{"compound": "amorphous In-Zn oxide (In:Zn = 1:2)", "system": "O atom (bonded to 1 In and 3 Zn; 3.22 Å from the defect) at an O vacancy holding two H (charge +2; as one H on metal and a hydroxyl; the missing O was bonded to 1 In and 3 Zn; nearest metals Zn at 1.7 Å, In at 1.9 Å, Zn at 2.2 Å, Zn at 2.7 Å and In at 3.3 Å)", "method": "r²SCAN", "remark": "such values missed their lab check; a learned potential made the glass", "oxygen-17 quadrupolar coupling C_Q [MHz]": 2.23, "electric field gradient asymmetry parameter": 0.51}
{"compound": "amorphous In-Ga oxide (In:Ga = 1:5)", "system": "In atom (bonded to 5 O; 3.01 Å from the defect) at interstitial H (charge -1; as a hydroxyl; nearest metals Ga at 2.6 Å, Ga at 2.6 Å, Ga at 2.7 Å, Ga at 2.8 Å and Ga at 3.0 Å)", "method": "HSE06 on r2SCAN geometries", "remark": "such values missed their lab check, which had only other elements; a learned potential made the glass; metals trap two of the electrons, and in HSE06 such forms are almost never as stable as charge +1; includes a lasting rearrangement of the glass", "¹¹⁵In C_Q [MHz]": -108}